Calculated properties

r²SCAN run on Sc2Ag4In in R-3m finished: electrons per atom (filled shells, In 5p) = 2.9, band centre from the Fermi level (filled shells, In 5p) = -2.40 eV
r²SCAN run on RuPdPt14 in P4/mmm finished: electrons per atom (filled shells, Ru 4d) = 7.0, band centre from the Fermi level (filled shells, Ru 4d) = -3.13 eV, electrons per atom (filled shells, Pd 4d) = 9.2, band centre from the Fermi level (filled shells, Pd 4d) = -2.88 eV, electrons per atom (filled shells, Pt 5d) = 8.9, band centre from the Fermi level (filled shells, Pt 5d) = -3.45 eV